First-principles data

formula	space group	case	method	remark	result
LuScZnIn	I4/mmm, #139	under biaxial strain of +3% in the (110) plane, other dimensions fixed	PBEsol	without LO-TO splitting	highest-frequency Γ mode without LO–TO splitting 189 cm^-1
CoNi$_{3}$Mn$_{2}$	P3m1, #156	-	MACE-MPA-0 (machine-learned potential)	-	modulus of rigidity (Hill average) 82.77 GPa; VRH-averaged elastic modulus E 214.2 GPa; single-crystal elastic constant C11 311.8 GPa; single-crystal elastic constant C12 124.8 GPa; single-crystal elastic constant C13 81.29 GPa; single-crystal elastic constant C33 361.9 GPa